HISS run on Sc2PtPd intermetallic (space group P4/mmm), Lu replacing Sc, 1 in every 16 substituted finished: density of states N(E) averaged over approximately EF ± 0.4 eV = 0.448 states/eV per atom
r2SCAN+SOC run on barium iridium gallium nitride (Ba2IrGaN) (space group P4/mmm), Sr replacing Ba, 1 in every 12 substituted finished: density of states N(E) averaged over approximately EF ± 0.4 eV = 0.582 states/eV per atom
hybrid DFT (HSE06) run on Ti2Co2Cu2GaAl (space group P-4m2), neutral Ti monovacancy (site 1 of 2), supercell size: 32 atoms finished: density of states N(E) averaged over approximately EF ± 0.4 eV = 0.543 states/eV per atom
MS-B86bl run on V6CoPd intermetallic (space group Pm-3), neutral Pd monovacancy, supercell size: 32 atoms finished: density of states N(E) averaged over approximately EF ± 0.4 eV = 1.179 states/eV per atom
hybrid DFT (HSE06) run on Y3Ir2In4 intermetallic (space group P-6), Au replacing Ir (next to 3 In and 6 Y), with 16.7% gold finished: density of states N(E) averaged over approximately EF ± 0.4 eV = 0.445 states/eV per atom
DFT-LDA run on PtPd6Au (space group P4/mmm) finished: density of states N(E) averaged over approximately EF ± 0.4 eV = 1.598 states/eV per atom
DFT-LDA run on titanium oxide (Ti8O15) (space group P-1), N replacing O (site 14 of 15), 1 in every 30 substituted finished: density of states N(E) averaged over approximately EF ± 0.4 eV = 0.470 states/eV per atom, net spin magnetic moment per cell = 0.003 μ_B, highest spin moment of any atom = 0.001 μ_B
DFT (r2SCAN) run on SrMg6Zn4 (space group P-6m2), Al substituting for Mg (12-fold site), 1 in 18 finished: density of states N(E) averaged over approximately EF ± 0.4 eV = 0.339 states/eV per atom
TPSS run on Ir3Rh2 intermetallic (space group I4/mmm) finished: density of states N(E) averaged over approximately EF ± 0.4 eV = 1.116 states/eV per atom
DFT-LDA run on Ti3MoCu2 intermetallic (space group P4/mmm) finished: density of states N(E) averaged over approximately EF ± 0.4 eV = 1.098 states/eV per atom
DFT (r2SCAN) run on calcium copper platinum germanide (Ca2Cu4PtGe3) (space group C222), Si replacing Ge (4-fold site), 1 in every 9 substituted finished: density of states N(E) averaged over approximately EF ± 0.4 eV = 0.374 states/eV per atom
r2SCAN+rVV10 run on strontium gallium silicide (Sr4GaSi3) (space group Pmm2), Sn replacing Ga, 1 in every 4 substituted (remark: doubtful: the average over energy may be far from the value at the Fermi level itself, and can even change the other way) finished: density of states N(E) averaged over approximately EF ± 0.4 eV = 0.310 states/eV per atom
DFT (PBEsol) run on Nb3Mn8Ir (space group P3m1), neutral Mn vacancy (site 2 of 4), 36-atom cell finished: density of states N(E) averaged over approximately EF ± 0.4 eV = 1.304 states/eV per atom, spin polarization near the Fermi level = -0.13 %, net spin magnetic moment per cell = 0.541 μ_B, highest spin moment of any atom = 0.616 μ_B
optPBE-vdW run on NbWS3Te (space group Pmm2), Al replacing W (10-fold site), 1 in every 4 substituted finished: density of states N(E) averaged over approximately EF ± 0.4 eV = 0.453 states/eV per atom
r2SCAN-L run on cobalt indium selenide (Co4InSe8) (space group I-4m2), P replacing Se (3-fold site), 1 in every 16 substituted finished: density of states N(E) averaged over approximately EF ± 0.4 eV = 0.556 states/eV per atom
r2SCAN+SOC run on Ta3W5C3N5 (space group Pm), neutral C monovacancy (next to 3 Ta and 2 W), supercell size: 32 atoms finished: density of states N(E) averaged over approximately EF ± 0.4 eV = 0.361 states/eV per atom
DFT (r2SCAN) run on titanium palladium silicide (Ti2PdSi2) (space group P4/mbm), neutral Ti monovacancy, supercell size: 30 atoms finished: density of states N(E) averaged over approximately EF ± 0.4 eV = 0.565 states/eV per atom
hybrid DFT (HSE06) run on hafnium zirconium zinc nitride (Hf2Zr16Zn3N3) (space group P-1), distant pair finished: density of states N(E) averaged over approximately EF ± 0.4 eV = 0.600 states/eV per atom
GFN1-xTB (tight binding) run on NiAs-type TiS, Li replacing Ti, 1 in every 18 substituted finished: density of states N(E) averaged over approximately EF ± 0.4 eV = 3.148 states/eV per atom
vdW-DF-C09 run on SrAu2ZnGa intermetallic (space group I-4m2) finished: density of states N(E) averaged over approximately EF ± 0.4 eV = 0.450 states/eV per atom
hybrid DFT (HSE06) run on tin telluride (SnTe2) (space group Pa-3) (remark: doubtful: the average over energy may be far from the value at the Fermi level itself, and can even change the other way) finished: density of states N(E) averaged over approximately EF ± 0.4 eV = 0.290 states/eV per atom
r2SCAN+D3(BJ) run on NbPtS3Se (space group Pm), neutral S monovacancy (site 3 of 3), supercell size: 24 atoms finished: density of states N(E) averaged over approximately EF ± 0.4 eV = 0.179 states/eV per atom
DFT (r2SCAN) run on CuPS (space group Pnma), neutral S self-interstitial, supercell size: 24 atoms finished: density of states N(E) averaged over approximately EF ± 0.4 eV = 0.063 states/eV per atom
BEEF-vdW run on cobalt palladium nickel germanide (Co2PdNiGe8) (space group C2) finished: density of states N(E) averaged over approximately EF ± 0.4 eV = 0.323 states/eV per atom
DFT (PBEsol) run on VZn7 intermetallic (space group Fm-3m), Cr replacing vanadium, 1 in every 4 substituted (remark: doubtful) finished: density of states N(E) averaged over approximately EF ± 0.4 eV = 0.379 states/eV per atom, spin polarization near the Fermi level = 0.12 %, net spin magnetic moment per cell = 0.872 μ_B, highest spin moment of any atom = 2.025 μ_B
vdW-DF2 run on lead tin zinc selenide (PbSn2ZnSe4) (space group P2/m) finished: density of states N(E) averaged over approximately EF ± 0.4 eV = 0.179 states/eV per atom
DFT-LDA run on LaRhGa4SiGe (space group P4mm) finished: density of states N(E) averaged over approximately EF ± 0.4 eV = 0.339 states/eV per atom, energy of mixing ΔE_mix (reference states: LaRhGa4Si2 and LaRhGa4Ge2, both in space group P4/mmm) = 0.983 meV/atom
r2SCAN-L run on InAuCuBi intermetallic (space group P3m1), neutral Cu monovacancy, supercell size: 36 atoms finished: density of states N(E) averaged over approximately EF ± 0.4 eV = 0.394 states/eV per atom
hybrid DFT (HSE06) run on platinum gallium arsenide (Pt5GaAs) (space group P4/mmm), neutral As monovacancy, supercell size: 28 atoms finished: density of states N(E) averaged over approximately EF ± 0.4 eV = 0.413 states/eV per atom
BEEF-vdW run on aluminum hafnium zirconium carbide (Al4Hf2ZrC6) (space group R3m), Sn replacing Al (site 3 of 4), 1 in every 16 substituted finished: density of states N(E) averaged over approximately EF ± 0.4 eV = 0.129 states/eV per atom
DFT-LDA run on La2AgSi2 (space group P4/mbm) finished: density of states N(E) averaged over approximately EF ± 0.4 eV = 0.597 states/eV per atom
optPBE-vdW run on Zr3Ti2N5 (space group C2/m), W substituting for Zr (site 1 of 2), 1 in 15 finished: density of states N(E) averaged over approximately EF ± 0.4 eV = 0.396 states/eV per atom